Computed values

Formula & Theory & Remark & Result \\
\hline
Ag (111)/wurtzite-structured BeO (10−10) stack & r2SCAN+rVV10 with HSE06 band edges & - & electron injection barrier 4.98 eV \\
cubic CoSi2 (110)/cubic CdS (110) contact & r2SCAN+rVV10 with HSE06 band edges & this method failed a lab check: a barrier's change between two metals on one substrate & electron injection barrier 0.380 eV; hole injection barrier 1.73 eV \\
hexagonal Co (10-11)/orthorhombic Si2N2O (010) contact & r2SCAN+rVV10 with HSE06 band edges & this method failed a lab check: a barrier's change between two metals on one substrate & electron injection barrier 4.05 eV; hole injection barrier 2.60 eV \\
Pnma NiSi(001) on Fm-3m BaSe(100) & r2SCAN+rVV10 with HSE06 band edges & this method failed a lab check: a barrier's change between two metals on one substrate & electron injection barrier 0.507 eV; hole injection barrier 2.16 eV \\
tetragonal IrO2 (100)/cubic SrTiO3 (110) contact & r2SCAN+rVV10 with HSE06 band edges & this method failed a lab check: a barrier's change between two metals on one substrate & electron injection barrier 1.01 eV; hole injection barrier 2.33 eV \\
tetragonal Mo2N (100)/rhombohedral MgTiO3 (0001) contact & r2SCAN+rVV10 with HSE06 band edges & this method failed a lab check: a barrier's change between two metals on one substrate & electron injection barrier 0.598 eV; hole injection barrier 4.67 eV \\
P63/mmc TaS2(0001) on Pnna BiTaO4(010) & r2SCAN+rVV10 with HSE06 band edges & this method failed a lab check: a barrier's change between two metals on one substrate & electron injection barrier 3.59 eV; hole injection barrier 0.624 eV \\
cubic Au (111)/hexagonal CuAlO2 (10-10) contact, fit 3 & r2SCAN+rVV10 with HSE06 band edges & this method failed a lab check: a barrier's change between two metals on one substrate & electron injection barrier 1.77 eV; hole injection barrier 1.73 eV \\
Nb (110)/HfO2 (−111) (baddeleyite type) stack & r2SCAN+rVV10 with HSE06 band edges & - & electron injection barrier 1.66 eV \\
a-Hf0.6Ta0.4O1.6N0.4/4H-SiC & r2SCAN with hybrid band edges & a learned potential made the glass; this method failed a lab check: barrier for electrons & conduction band offset (insulator minus the semiconductor) -0.0910 eV \\
P6322 Ni3N(10-11) on P63/mmc MoSe2(0001) & r2SCAN+rVV10 with HSE06 band edges & this method failed a lab check: a barrier's change between two metals on one substrate & electron injection barrier 0.525 eV; hole injection barrier 0.876 eV \\
cubic TbZn (110)/monoclinic SrBi2O4 (100) contact & r2SCAN+rVV10 with HSE06 band edges & this method failed a lab check: a barrier's change between two metals on one substrate; 4f levels left out & electron injection barrier 0.126 eV; hole injection barrier 3.41 eV \\
P-3m1 Ta2C(01-11) on P-4m2 InGaSb2(100) [zincblende (110)] & r2SCAN+rVV10 with HSE06 band edges & this method failed a lab check: a barrier's change between two metals on one substrate & electron injection barrier -0.0128 eV; hole injection barrier 0.125 eV \\
rhombohedral PtCoO2 (0001)/orthorhombic ZrO2 (110) contact, fit 2 & r2SCAN+rVV10 with HSE06 band edges & this method failed a lab check: a barrier's change between two metals on one substrate & electron injection barrier 2.67 eV; hole injection barrier 2.83 eV \\
cubic Nb (111)/trigonal SrZn2P2 (0001) contact & r2SCAN+rVV10 with HSE06 band edges & this method failed a lab check: a barrier's change between two metals on one substrate & electron injection barrier 0.490 eV; hole injection barrier 0.956 eV \\
monoclinic NbAs2 (001)/monoclinic Ta2O5 (100) contact & r2SCAN+rVV10 with HSE06 band edges & this method failed a lab check: a barrier's change between two metals on one substrate & electron injection barrier 0.446 eV; hole injection barrier 4.24 eV \\
Ir (111)/TiO2 (001) (anatase type) stack & r2SCAN+rVV10 with HSE06 band edges & - & electron injection barrier 0.699 eV \\
cubic Al (100)/tetragonal AlInP2 (001) [zincblende (100)] contact, fit 4 & r2SCAN+rVV10 with HSE06 band edges & this method failed a lab check: a barrier's change between two metals on one substrate & electron injection barrier 1.08 eV; hole injection barrier 1.10 eV \\
cubic Pd (111)/orthorhombic ScAlO3 (110) contact, fit 3 & r2SCAN+rVV10 with HSE06 band edges & this method failed a lab check: a barrier's change between two metals on one substrate & electron injection barrier 2.93 eV; hole injection barrier 3.60 eV \\
Co (0001)/Sr-terminated orthorhombic perovskite-structured SrHfO3 (010) stack & r2SCAN+rVV10 with HSE06 band edges & - & electron injection barrier 2.18 eV \\
tetragonal TiAlN2 (001) [rock salt (100)]/rhombohedral LiCoO2 (10-14) contact & r2SCAN+rVV10 with HSE06 band edges & this method failed a lab check: a barrier's change between two metals on one substrate & electron injection barrier 1.08 eV; hole injection barrier 3.17 eV \\
cubic Ag (111)/orthorhombic LaBO3 (101) contact, fit 3 & r2SCAN+rVV10 with HSE06 band edges & this method failed a lab check: a barrier's change between two metals on one substrate & electron injection barrier 3.39 eV; hole injection barrier 3.34 eV \\
monolayer GeSe on Ti(10-10) & r2SCAN+rVV10 with HSE06 band edges & the sheet didn't stay whole; this method failed a lab check: a barrier's change between two contacts, against spectra & electron injection barrier 0.898 eV; hole injection barrier 0.972 eV \\
TaN (11-20) (P-6m2)/cubic C (111) contact & r2SCAN+rVV10 with HSE06 band edges & this method failed a lab check: a barrier's change between two metals on one substrate & electron injection barrier 3.83 eV; hole injection barrier 1.47 eV \\
hexagonal Re (10-11)/monoclinic SrAl4O7 (110) contact, fit 2 & r2SCAN+rVV10 with HSE06 band edges & this method failed a lab check: a barrier's change between two metals on one substrate & electron injection barrier 1.66 eV; hole injection barrier 3.93 eV \\
cubic LaZn (110)/tetragonal Ba2HfS4 (001) contact & r2SCAN+rVV10 with HSE06 band edges & this method failed a lab check: a barrier's change between two metals on one substrate & electron injection barrier -0.776 eV; hole injection barrier 2.40 eV \\
hexagonal AuSn (10-11)/orthorhombic Ag2GeS3 (100) contact & r2SCAN+rVV10 with HSE06 band edges & this method failed a lab check: a barrier's change between two metals on one substrate & electron injection barrier 0.355 eV; hole injection barrier 1.27 eV \\
hexagonal Ti5Si3 (10-10)/cubic Gd2Ti2O7 (110) contact & r2SCAN+rVV10 with HSE06 band edges & this method failed a lab check: a barrier's change between two metals on one substrate; 4f levels left out & electron injection barrier 0.374 eV; hole injection barrier 4.12 eV \\
orthorhombic Zr3AlN (010)/hexagonal CaIn2P2 (0001) contact & r2SCAN+rVV10 with HSE06 band edges & this method failed a lab check: a barrier's change between two metals on one substrate & electron injection barrier 1.03 eV; hole injection barrier 0.115 eV \\
hexagonal ZrTe (10-10)/rhombohedral ZnCO3 (10-14) contact & r2SCAN+rVV10 with HSE06 band edges & this method failed a lab check: a barrier's change between two metals on one substrate & electron injection barrier 2.24 eV; hole injection barrier 3.60 eV \\
tetragonal NbIr (101)/cubic MgO (100) contact & r2SCAN+rVV10 with HSE06 band edges & this method failed a lab check: a barrier's change between two metals on one substrate & electron injection barrier 2.66 eV; hole injection barrier 4.03 eV \\
Fm-3m ScAs(100) on I4/mmm Sr2TiO4(001) & r2SCAN+rVV10 with HSE06 band edges & this method failed a lab check: a barrier's change between two metals on one substrate & electron injection barrier 0.184 eV; hole injection barrier 3.35 eV \\